rev-vdW-DF2 gives the monoclinic Ti₃MoN₂(110) surface in C2/m, #12 (film thickness 11.3 Å) a density of electronic states g(E) within roughly 0.2 eV on either side of the Fermi level of 0.731 states/eV per atom.